Computed values

formula  case  method  remark  defect level (+1/0) above E$_{V}$ of a-Si$_{3}$N$_{4}$ [eV]  defect level (0/-1) above E$_{V}$ of a-Si$_{3}$N$_{4}$ [eV]
near-interface N vacancy in SiO$_{2}$/Si$_{3}$N$_{4}$  1.1 Å into the amorphous SiO2 from interface 1, at a site bonded to 3 Si  DFT (r2SCAN)  one site in one model; the defect moves or rebonds away from this site; its rebonding leaves an atom further out short of a bond; not converged with the cell's size; the same calculation in HSE06 missed its lab check  1.28  2.40